First-principles data

Formula  Symmetry  Theory  Remark  Formation energy [eV/atom]
MgCdZn₂S₄  Amm2  DFT-r2SCAN  -  -1.07
Mo₂H  I4₁/amd  DFT (LDA)  -  0.01
Al₄NP₂As  P4̄m2  LAK  -  -0.68
In₂Ga₃AsBi₄  Imm2  r2SCAN+rVV10  doubtful: it includes the strain energy of another functional's geometry  -0.04